r²SCAN+rVV10 gives tetragonal Y$_{5}$Sb$_{4}$As (I4/mmm, no. 139) a partial DOS of Y 4d states at E$_{F}$ per eV and Y atom of 0.13, a partial DOS of Sb 5s states at E$_{F}$ per eV and Sb atom of 0.00, a partial DOS of Sb 5p states at E$_{F}$ per eV and Sb atom of 0.082, a partial DOS of As 4s states at E$_{F}$ per eV and As atom of 0.00 and a partial DOS of As 4p states at E$_{F}$ per eV and As atom of 0.051.

DFT (r2SCAN) gives Ti5Co3 (P4/mmm) a partial DOS of Ti 3d states at E$_{F}$ per eV and Ti atom of 0.69 and a partial DOS of Co 3d states at E$_{F}$ per eV and Co atom of 0.24.

DFT (r2SCAN) predicts that hexagonal Mg$_{3}$Pt (P6$_{3}$cm, no. 185) has a partial DOS of Pt 5d states at E$_{F}$ per eV and Pt atom of 0.16.

DFT (r2SCAN) predicts that tetragonal La$_{4}$YGa$_{5}$ (P4/mmm, no. 123) has a partial DOS of La 5d states at E$_{F}$ per eV and La atom of 0.54, a partial DOS of La 4f states at E$_{F}$ per eV and La atom of 0.074, a partial DOS of Y 4d states at E$_{F}$ per eV and Y atom of 0.40, a partial DOS of Ga 4s states at E$_{F}$ per eV and Ga atom of 0.039 and a partial DOS of Ga 4p states at E$_{F}$ per eV and Ga atom of 0.26.